First-principles data

With LAK on r2SCAN geometries, we obtain for an O atom (of a hydroxyl; neighbours Ga at 1.81 Å (which has 4 O), Zn at 1.98 Å (4 O); H at 0.966 Å; 0.97 Å from the defect) at interstitial H (charge +1; as a hydroxyl; nearest metals Ga at 2.4 Å, Zn at 2.6 Å, Ga at 3.2 Å, In at 3.2 Å and Ga at 3.4 Å) in low-density amorphous InGaZnO4 (4.75 g/cm³) (remark: such values missed their lab check; a learned potential made the glass; includes a lasting rearrangement of the glass; the sign means little, as η is near 1) an oxygen-17 quadrupolar coupling C_Q of -7.35 MHz and an electric field gradient asymmetry parameter of 0.95.